1. wurtzite GaN, scandium substituting for gallium next to a vacant gallium site, charge -1, spin 1, about Cs symmetry, nucleus: Ga with 4 N at 1.85 to 1.98 Å, 3.31 Å from the atom with the most spin, mean of 2 alike: PBEsol on HSE06 geometries C_Q(⁶⁹Ga) -22.7 MHz, Voronoi atomic spin population ρ 0.000 electrons